First-principles data

tetragonal Sr3Cu2O6 (I4/mmm) was studied in r2SCAN meta-GGA, where its ΔEf equals -1.98 eV per atom.

Within r2SCAN meta-GGA, GeTe3I2 (P-3m1) is found to have a highest hole effective mass in any crystal direction of 4.89 mₑ, an energy separation between the highest and second-highest valence bands at the VBM k-point of 0.48 eV, a closest approach in energy of the next band to the lowest conduction band in the vicinity of the CBM of 0.25 eV, a closest approach in energy of the top valence band to the next lower band around the VBM of 0.38 eV and an average in-plane hole effective mass (r2SCAN) of 0.56 mₑ.

Within an optimally tuned hybrid (PBE-based), TlGe2IBr4 (I4/mcm) is found to have a tuned amount of Fock exchange in the short range of 36.0 % and a spread of the WF selected for tuning of 4.30 Å².

triclinic PbCuAsO4 (P-1) was studied in r2SCAN meta-GGA, where its highest hole effective mass in any crystal direction equals 30.08 mₑ, its energy separation between the highest and second-highest valence bands at the VBM k-point equals 0.58 eV, its closest approach in energy of the next band to the lowest conduction band in the vicinity of the CBM equals 1.02 eV and its closest approach in energy of the top valence band to the next lower band around the VBM equals 0.41 eV.

Within r2SCAN+rVV10, KSnH3 (Cm) is found to have a D_calc of 2.71 g cm⁻³ and a crystal binding energy relative to isolated atoms of 2.37 eV per atom.

Within HSE06 hybrid DFT, cubic Ba2CuBi (Fm-3m) is found to have a calculated electronic band gap of 0.46 eV.

Within r2SCAN meta-GGA, monoclinic K2ZrSe3 (C2/m) is found to have a ΔEf of -1.51 eV per atom.

BaAgCuGeSe4 (I-4) was studied in r2SCAN meta-GGA, where its highest hole effective mass in any crystal direction equals 1.52 mₑ, its energy separation between the highest and second-highest valence bands at the VBM k-point equals 1.02 eV, its closest approach in energy of the next band to the lowest conduction band in the vicinity of the CBM equals 2.09 eV, its closest approach in energy of the top valence band to the next lower band around the VBM equals 0.87 eV and its mean effective mass m* of the heavier charge carrier equals 1.10 mₑ.

tetragonal CaCu4Zn2 (I4/mmm) was studied in r2SCAN meta-GGA, where its volume per atom equals 14.6 Å3/atom.

Within r2SCAN+rVV10, rock salt SiTe is found to have a magnetic moment of 0.00 μ_B/atom.

TlI-type SnS was studied in optB86b-vdW, where its D_calc equals 5.23 g cm⁻³ and its signed distance to the hull of all other phases (positive above) equals 11 meV per atom. In the lab, SnS (Pnma) shows a density of 5.08 g/cm³ (288 to 298 K).

orthorhombic KIn2 (Imma) was studied in r2SCAN meta-GGA, where its ΔEf equals -0.27 eV per atom.